r2SCAN+rVV10 run on Tl3SeBr (space group C2/m) finished: distance between the nearest thallium and selenium atoms = 2.96 Å, distance between the nearest thallium and bromine atoms = 3.31 Å
r²SCAN run on CoNi4Pt (space group Imma) finished: NN Ni–Ni separation = 2.36 Å, distance between the nearest cobalt and nickel atoms = 2.43 Å, distance between the nearest nickel and platinum atoms = 2.48 Å
r²SCAN run on PtSnU (space group P-62m) finished: distance between the nearest platinum and tin atoms = 2.81 Å, distance between the nearest uranium and platinum atoms = 3.08 Å
r²SCAN run on ordered Sc2CTe0.5Se0.5 (space group P-6m2) finished: distance between the nearest scandium and carbon atoms = 2.35 Å, distance between the nearest scandium and selenium atoms = 2.75 Å, distance between the nearest scandium and tellurium atoms = 2.97 Å
r2SCAN+U run on K2CrSnF6 (space group C2/m) finished: distance between the nearest chromium and fluorine atoms = 2.00 Å, distance between the nearest tin and fluorine atoms = 2.32 Å, distance between the nearest potassium and fluorine atoms = 2.64 Å
r²SCAN run on TiRh3Ge2 (space group P63/mmc) finished: distance between the nearest rhodium and germanium atoms = 2.45 Å, distance between the nearest titanium and rhodium atoms = 2.78 Å
r²SCAN run on Tb3MnB7 (space group Cmcm) finished: NN B–B separation = 1.72 Å, distance between the nearest manganese and boron atoms = 2.27 Å, distance between the nearest terbium and boron atoms = 2.63 Å
r²SCAN run on FeGe4Mg (space group I4/mcm) finished: distance between the nearest iron and germanium atoms = 2.54 Å, distance between the nearest magnesium and iron atoms = 2.69 Å
r²SCAN run on As3ClO12Sr5 (space group P6_3/m) finished: distance between the nearest arsenic and oxygen atoms = 1.69 Å, distance between the nearest strontium and oxygen atoms = 2.45 Å, distance between the nearest strontium and chlorine atoms = 3.15 Å
r²SCAN run on Ca2CdCs3F9 (space group P-3m1) finished: distance between the nearest cadmium and fluorine atoms = 2.24 Å, distance between the nearest calcium and fluorine atoms = 2.25 Å, distance between the nearest cesium and fluorine atoms = 3.17 Å
r2SCAN+rVV10 run on HgAs (space group R-3m) finished: NN As–As separation = 2.46 Å, NN Hg–Hg separation = 3.38 Å
r2SCAN+rVV10 run on MgPTe3 (space group C2/m) finished: NN P–P separation = 2.25 Å, distance between the nearest phosphorus and tellurium atoms = 2.44 Å, distance between the nearest magnesium and tellurium atoms = 2.96 Å
r²SCAN run on Fe4Ti3Zn (space group P4/mmm) finished: distance between the nearest iron and zinc atoms = 2.55 Å, distance between the nearest titanium and iron atoms = 2.60 Å
r²SCAN run on Ge4Ni2SrY (space group Amm2) finished: distance between the nearest nickel and germanium atoms = 2.27 Å, distance between the nearest yttrium and germanium atoms = 3.11 Å, distance between the nearest strontium and germanium atoms = 3.16 Å
r²SCAN run on AuCuZn6 (space group P-1) finished: NN Zn–Zn separation = 2.48 Å, distance between the nearest copper and zinc atoms = 2.57 Å, distance between the nearest gold and zinc atoms = 2.70 Å
r²SCAN run on Sr4PbO6 (space group R-3c) finished: distance between the nearest lead and oxygen atoms = 2.20 Å, distance between the nearest strontium and oxygen atoms = 2.50 Å
r2SCAN+rVV10 run on AgBr4NaSr (space group Imma) finished: distance between the nearest silver and bromine atoms = 2.65 Å, distance between the nearest sodium and bromine atoms = 2.92 Å, distance between the nearest strontium and bromine atoms = 3.01 Å
r2SCAN+rVV10 run on C9H11CdCl2NO6 (space group P-1) finished: distance between the nearest cadmium and chlorine atoms = 2.53 Å
r²SCAN run on P3PrSi (space group Pna2_1) finished: distance between the nearest silicon and phosphorus atoms = 2.19 Å, NN P–P separation = 2.26 Å, distance between the nearest praseodymium and phosphorus atoms = 2.95 Å
r2SCAN+rVV10 run on InS3Y (space group Ama2) finished: distance between the nearest indium and sulfur atoms = 2.41 Å, distance between the nearest yttrium and sulfur atoms = 2.69 Å
r2SCAN+rVV10 run on PaBr3Cl (space group Cmcm) finished: distance between the nearest protactinium and bromine atoms = 2.70 Å, distance between the nearest protactinium and chlorine atoms = 2.74 Å
r²SCAN run on Sc4IrAu2 (space group R-3m) finished: distance between the nearest scandium and iridium atoms = 2.83 Å, distance between the nearest scandium and gold atoms = 2.84 Å
r²SCAN run on MgFe3Rh4 (space group Pmmm) finished: distance between the nearest iron and rhodium atoms = 2.54 Å, distance between the nearest magnesium and rhodium atoms = 2.61 Å
r²SCAN run on ordered Cs1.5Na0.5ZnSn (space group Pm) finished: distance between the nearest zinc and tin atoms = 2.58 Å, distance between the nearest sodium and tin atoms = 3.50 Å, distance between the nearest cesium and tin atoms = 3.70 Å, NN Cs–Cs separation = 3.90 Å, distance between the nearest cesium and zinc atoms = 3.93 Å